We ran PET-OMat-S (machine-learned potential) on Zr5GaSn2 in I4/mcm and found that its G_H is 45.24 GPa, its polycrystalline Young's modulus (Hill) is 118.8 GPa, its second-order elastic constant C11 is 193.2 GPa, its second-order elastic constant C12 is 79.14 GPa, its second-order elastic constant C13 is 54.14 GPa and its second-order elastic constant C33 is 193.7 GPa.